DFT results

r2SCAN run on Tm5PdGe2 (space group Cmcm) finished: E_f = -0.86 eV/atom
r2SCAN run on orthorhombic ScReO₅ (space group Pnma, no. 62) finished: E_f = -2.40 eV/atom
r2SCAN run on tetragonal Rb₂BaTi₂O₆ (space group I4/mmm, no. 139) finished: E_f = -2.88 eV/atom
r2SCAN run on tetragonal Ag₂AlBO₄ (space group I4̄, no. 82) finished: E_f = -1.86 eV/atom
r2SCAN run on monoclinic NaMo₃B₈ (space group C2/m, no. 12) finished: E_f = -0.25 eV/atom
r2SCAN run on trigonal Ba₅LaTh₂₅P₃₂ (space group P3m1, no. 156) finished: E_f = -1.65 eV/atom
r2SCAN run on orthorhombic PdAu₃S₄ (space group Cmmm, no. 65) finished: E_f = -0.12 eV/atom
r2SCAN run on cubic AlBr (space group F4̄3m, no. 216) finished: E_f = 0.09 eV/atom
r2SCAN run on monoclinic MgP₂O₆ (space group C2/c, no. 15), spin-restricted finished: E_f = -2.60 eV/atom
r2SCAN+rVV10 run on tetragonal In₂₄GeBi₂₂Te (space group P4̄m2, no. 115) finished: E_f = -0.05 eV/atom
r2SCAN+rVV10 run on orthorhombic Mg₃WN₄ (space group Pmn2₁, no. 31) finished: E_f = -1.08 eV/atom
HSE06 run on Mg9Ni6Ga4O21 (space group P1) finished: E_f = -2.18 eV/atom
r2SCAN run on orthorhombic LaPrNi₈Ru₂ (space group Pmmm, no. 47) finished: E_f = -0.15 eV/atom
r2SCAN run on trigonal Sr₃ZrSi₂O₉ (space group P3̄m1, no. 164) finished: E_f = -3.22 eV/atom
r2SCAN+D4 run on trigonal Bi₂Pt₃Te₄ (space group P3̄m1, no. 164) finished: E_f = -0.38 eV/atom
r2SCAN+rVV10 run on tetragonal La₃SnO₂ (space group I4/mmm, no. 139) finished: E_f = -2.45 eV/atom
r2SCAN run on Sc3Ti2B4N3 (space group P63mc) finished: E_f = -1.56 eV/atom
r2SCAN run on monoclinic AgBi₂O₆ (space group C2/m, no. 12) finished: E_f = -0.61 eV/atom
r2SCAN run on orthorhombic GaTh₂SiSe₂ (space group Immm, no. 71) finished: E_f = -1.31 eV/atom
PBEsol run on monoclinic Sc₂Ni₂Cu₅ (space group C2/m, no. 12) finished: E_f = -0.31 eV/atom
vdW-DF-cx run on MoAs23Te12Se24 (space group Pm) finished: E_f = -0.09 eV/atom
vdW-DF-cx run on rhombohedral Ba₂As (space group R3̄m, no. 166) finished: E_f = -0.89 eV/atom
r2SCAN+rVV10 run on trigonal La₂SiF₂ (space group P3̄m1, no. 164) finished: E_f = -2.71 eV/atom
r2SCAN run on monoclinic Ba₂AgRuO₆ (space group C2/m, no. 12) finished: E_f = -1.75 eV/atom
r2SCAN+rVV10 run on rhombohedral NaBaBi(BO₃)₂ (space group R3̄, no. 148) finished: E_f = -2.40 eV/atom
r2SCAN+rVV10 run on NiAs-type PtBi (space group P6₃/mmc, no. 194) finished: E_f = -0.27 eV/atom
r2SCAN+rVV10 run on cubic PrIrTe (space group F4̄3m, no. 216) finished: E_f = -0.91 eV/atom
r2SCAN run on rhombohedral ScAl₃O₆ (space group R3, no. 146) finished: E_f = -3.39 eV/atom
optB86b-vdW run on α-Bi₂Te₃ finished: E_f = -0.22 eV/atom [lab value: formation enthalpy = -77.4 kJ/mol, or -0.16 eV/atom (298 K)]
r2SCAN+rVV10 run on AlB2-type ThSi₂ finished: E_f = -0.65 eV/atom [lab value: formation enthalpy = -174.1 kJ/mol (hexagonal, 298 K)]
BEEF-vdW run on orthorhombic VS (space group Pnma, no. 62) finished: E_f = -0.86 eV/atom [lab value: VS (phase not stated): formation enthalpy = -45 kcal/mol (298 K)]
r2SCAN run on rhombohedral Hf₃Tl₂C₂ (space group R3̄m, no. 166) finished: E_f = -0.64 eV/atom